Computed values

| formula | space group | case | method | remark | result |
|---|---|---|---|---|---|
| zincblende GaAs | No. 216 | O interstitial, charge -2, atom: As with 4 Ga at 2.42 to 2.45 Å and 1 O at 2.97 Å, 3.0 Å from the defect | PBEsol ΔSCF on r²SCAN geometries | such values missed their lab check; one k-point can split like atoms by about 0.3 eV | ΔBE(As 3d) vs. defect-free bulk -0.64 eV |
| SiOCH, modeled as methylated amorphous SiO₂ with 2.8 Si-CH₃ and 1.4 OH per nm² | - | bis(ethylcyclopentadienyl)ruthenium adsorbed on a full inhibitor layer of bis(dimethylamino)dimethylsilane (bound by SiMe2(NMe2)2 + H* → SiC4H12N* + C2H7N; 0.7 per nm²), A = 1.45 nm² per cell | HSE06-D3(BJ)//r²SCAN+rVV10 | not checked against measurements; one patch of a glass that a learned potential made; the slab may have a lower form | adsorption energy for molecular (undissociated) adsorption, negative if favourable -0.87 eV |
| the aqueous reaction [BF4]⁻ + H2O → HF + [BF3(OH)]⁻ | - | undissociated molecules at 1 mol/L in pure water, no explicit solvent | DLPNO-CCSD(T)/CBS//B3LYP-D4 plus ωB97M-V/SMD solvation | ωB97M-V favors borates' fluorination far too much, to judge by measurements; the continuum hydrates HF too weakly | ΔG_rxn at 25 °C 50.0 kJ/mol |
| gaseous Fe(CO)4(NH3) | - | name: amminetetracarbonyliron | B2GP-PLYP-D3(BJ)//ωB97X-D3(BJ) | not checked against measurements; spin-contaminated | VDE of the anionic complex of weakly interacting fragments 2.63 eV |
| Cu₂O(100) with bridging OH at an areal density of 5.6/nm², standing in for copper's native oxide | - | reaction O-H* + Ru(EtCp)(dmpd) → O-Ru(EtCp)* + Hdmpd (Ru(EtCp)(dmpd) = (2,4-dimethylpentadienyl)(ethylcyclopentadienyl)ruthenium), A = 1.43 nm² per cell | HSE06-D3(BJ)//r²SCAN+rVV10 | r2SCAN+rVV10 missed its lab check on barriers; crowded by its periodic images; the saddle may be that of another motion | ΔE‡ (from the adsorbed state) 1.44 eV |
| diamond cubic Si | Fd-3m | Rh on Si's site, net spin 0 μB at charge +1 and 1 μB at charge 0 | HSE | such energies were too low in their lab check | vertical photoluminescence energy for electron capture at charge +1 0.39 eV; optical ionization energy (vertical) for electron detrapping from charge 0 0.74 eV; Eem for hole capture at q = 0 (vertical, if radiative) 0.40 eV; vertical photoionisation energy for hole release from charge state +1 0.75 eV |
| gas-phase ion-pair formation e⁻ + TiMeCl2 → TiMeCl⁺ + Cl⁻ + e⁻ | - | - | ωB97M-V//ωB97X-D3(BJ) | not checked against measurements | Eth (thermochemical, 0 K) 8.50 eV |
| Mo_int inside the layer in free-standing Janus MoSSe monolayer (2H phase) | - | - | HSE | the same atoms are lower as another defect; such values missed their lab check | (2+/+) thermodynamic transition level above the valence band edge -0.47 eV; (2+/+) thermodynamic transition level below the conduction band edge 2.57 eV; charge-state transition energy E(+2/+1) on the absolute vacuum scale -6.53 eV; (+/0) thermodynamic transition level above the valence band edge 0.34 eV; (+/0) thermodynamic transition level below the conduction band edge 1.77 eV; charge-state transition energy E(+1/0) on the absolute vacuum scale -5.73 eV |
| Sb_Si in NiSi(111) (Ni/Si-terminated, site depth 0.3 Å) | - | crystal axes b, a, c in order of increasing length | r²SCAN+rVV10 on rescaled rev-vdW-DF2 geometries | the same calculation in rev-vdW-DF2 missed its lab check on pure metals | E_subst for Sb replacing Si, with μ(Sb) = E(SbH₃, gas) − (3/2)E(H₂, gas) and μ(Si) = E(solid Si) per atom -1.77 eV; segregation energy E_seg with respect to the same type of site at a depth of 4.9 Å (negative if this site is favoured) -1.93 eV |
| B1-phase AlN with Ca occupying 12.5% and Ge occupying 12.5% of cation sites | - | fully relaxed, single Al₃₆Ca₆Ge₆N₄₈ SQS | r²SCAN+rVV10 | the same calculation in HSE06 missed its lab check | theoretical band-gap energy (counting any defect levels) 1.83 eV |
| interstitial molecular O₂ in amorphous In-Ga-Zn-O with In:Ga:Zn of 2:3:1 | - | average over sites adjacent to voids | HSE | a learned potential made the glass; not checked against measurements, and a related check on crystals missed | (0/2-) thermodynamic transition level below the conduction band edge 0.67 eV; (0/-) thermodynamic transition level below the conduction band edge 0.60 eV; (-/2-) thermodynamic transition level below the conduction band edge 0.72 eV |
| a-HfO₂ with 6.7 F/nm² | - | full inhibitor layer of aniline (bound by aniline → aniline*), supercell area 1.19 nm², surface density 3.3 molecules per nm² | ωB97M-V//r²SCAN+rVV10 | r2SCAN+rVV10 missed its lab check on layers' densities and losses; one patch of a glass that a learned potential made; the slab has a lower form | mean ΔE_rxn per molecule -1.53 eV; adsorption reaction energy of the weakest-bound molecule in the layer (negative = exothermic) -1.13 eV |